First-principles data

Si (elemental silicon), carbon–arsenic defect pair (C_{i}–As_{Si}), in its lowest form at each charge / HSE06 / ΔE_form at ε_vol = -1.5% (hydrostatic), q = -1, EF at VBM: 60 meV / ΔE_form at ε_vol = +1.5% (hydrostatic), q = -1, EF at VBM: -61 meV / formation energy shift for q = -1 at EF = EV under -2% in-plane biaxial strain on (001), energetically preferred orientation: -423 meV / formation energy shift for q = -1 at EF = EV under +2% in-plane biaxial strain on (001), energetically preferred orientation: -477 meV / formation energy at -1% strain under [110] uniaxial stress relative to the unstrained crystal, charge state -1, energetically most favourable orientation, Fermi level at the valence band maximum: -186 meV / formation energy at +1% strain under [110] uniaxial stress relative to the unstrained crystal, charge state -1, energetically most favourable orientation, Fermi level at the valence band maximum: -132 meV